Simulation summary

NaBH3 [R-3m] was studied in r2SCAN, where its net magnetic moment μ equals 0.0 Bohr magnetons per atom.
Within PBEsol, La2RhCuAs2 [No. 187] is found to have a heat of formation of -1.1 eV atom⁻¹.